Computed values

compound	case	functional	remark	energy above the AcB CbA stacking [meV per unit cell]	interlayer distance between facing atomic planes [angstrom]
bilayer of BiTeBr (Te-Bi-Br from the bottom) on BiTeBr (Br-Bi-Te from the bottom) in AcB AcB stacking	stacking listed bottom to top, anions in uppercase	rev-vdW-DF2	not checked against measurements; sensitive to the choice of valence shells	-22.42	3.040